Calculated properties

[r2SCAN] Sn₂In₃Ni₅ [Cmcm]: density of states within about 0.4 eV of the Fermi level = 0.411 states/eV per atom
[r2SCAN] AgSbHF₅ [I4mm] (remark: doubtful): mean electron effective mass = 0.47 m_e
[PBEsol] LaAg6Al6 [C2/m], neutral Al vacancy (site 2 of 2), 26-atom cell, from the pure elements: formation energy = 0.78 eV
[LDA] Po₂Bi₂Se [R-3m], neutral missing Bi atom, 35-atom host supercell (remark: doubtful): net spin moment of the cell = 0.423 μB, largest spin moment on one atom = 0.095 μB
[HSE03+SOC] ordered Zr₀.₈Ti₀.₂C [R-3m], neutral antisite Ti on the Zr sublattice (site 1 of 2), 30-atom host supercell: density of states within about 0.4 eV of the Fermi level = 0.121 states/eV per atom
[LDA] epsilon-FeSi [P213], W substituting for Fe, 1 in 16 (remark: doubtful: it includes the strain energy of another functional's geometry): substitution energy = 1.83 eV
[PBEsol] Al₅InAs₆ (100) [C2], slab thickness = 6.1 Å: calculated band gap = 0.50 eV
[PET-OMat-S+D3(BJ) (machine-learned potential)] VK₂Cl₃F [Immm] (remark: not the ground state): bulk modulus = 32 GPa